DFT results

Calculations on a Si dangling bond with back-bonds to two Si and one Ge near the interface between SiO2 and Si0.5Ge0.5(001) pseudomorphic to Si (0.8 Å into the Si0.5Ge0.5 from interface 2, total charge 0, reaction: Si• + NH3 → Si-NH2 + H) with LC-ωPBE (remark: one path at one site in one model; the bonds that change differ from those named; the released atom ends up bonded, not free; not checked against measurements) yield an activation barrier in the forward direction of 1.58 eV, a back-reaction barrier, Eb,rev of 1.12 eV and a reaction energy ΔEr (EFS − EIS) of 0.45 eV.